When wurtzite GaN with Y on 33.3% of the cation sites ((0001) film at -2% biaxial strain, one quasi-random Ga32Y16N48 cell, single domain) is calculated with DFT-PBEsol (remark: the same calculation in r2SCAN+rVV10 missed its lab check), the effective piezoelectric coefficient d$_{33}$,f of a clamped film along the film normal is 5.65 pm/V.
When polar orthorhombic (Pca21) Hf$_{0.5}$Zr$_{0.5}$O$_2$ with Ba on 3.12% of the cation sites and compensating vacancies on 1.56% of the O sites ((111) film at -1% biaxial strain, one quasi-random Zr16Hf15BaO63 cell, single domain, axis 1 the long one and 3 along the polarization as counted from fluorite) is calculated with r2SCAN+rVV10 (remark: not checked against measurements), the effective piezoelectric coefficient d$_{33}$,f of a clamped film along the film normal is -3.18 pm/V.
When polar orthorhombic (Pca21) Hf$_{0.5}$Zr$_{0.5}$O$_2$ with Ca on 6.25% of the cation sites and compensating vacancies on 3.12% of the O sites ((001) film at 0% biaxial strain, one quasi-random Hf15Zr15Ca2O62 cell, single domain, axis 1 the long one and 3 along the polarization as counted from fluorite) is calculated with r2SCAN+rVV10 (remark: not checked against measurements), the effective piezoelectric coefficient d$_{33}$,f of a clamped film along the film normal is -3.22 pm/V.
We ran DFT-PBEsol on wurtzite GaN co-doped with Mg (16.7% of cation sites) and Si (16.7% of cation sites) ((0001) film at -2% biaxial strain, one quasi-random Ga32Mg8Si8N48 cell, single domain) (remark: the same calculation in r2SCAN+rVV10 missed its lab check) and found that its effective piezoelectric coefficient d$_{33}$,f of a clamped film along the film normal is 1.65 pm/V.